First-principles data

compound  case  theory  remark  ZPE correction to the energy of the reactant complex (relative to the isolated molecule and pristine glass) [eV]  ΔZPE of reaction (free gas + empty glass → reacted glass + gas-phase by-product) [eV]
organosilicate glass (SiCOH) with two methyl groups to three Si (modelled as Si27C18O45H54)  reaction Si-CH3 + H2 → Si-H + CH4 of one molecule with one Si-CH3 bond, at one 1.84 Å bond picked for a low transition state, with the attacked Si bonded to 3 O and 1 C, and the leaving C to 3 H and 1 Si at angles of 110°, 111° and 112° to the bond  r2SCAN+rVV10  the glass is a bond-switching model  0.04  0.18